Calculated properties

compound, symmetry, method, result
CuMgCdInSe4, "I-4, #82", r2SCAN+rVV10, energy above competing phases 19 meV/atom
BaZrSnO5, "Pnma, #62", r2SCAN, density 6.44 g/cm³; energy above competing phases 67 meV/atom; cohesive energy 6.04 eV/atom